reaction RuCp2* → Ru(Cp)* + (Cp)* on Ru(0001) precovered with 10.1 O per nm², 1.59 nm² cell
functional: harmonic transition-state theory on r2SCAN+rVV10//rev-vdW-DF2
remark: the same calculation in rev-vdW-DF2 missed its lab check on clean surfaces' barriers; DFT didn't follow the whole path; may be too fast, as any rise to the separated fragments isn't counted
log10 of the reactive sticking probability at 300 °C, assuming no blocking by the layer: -10.8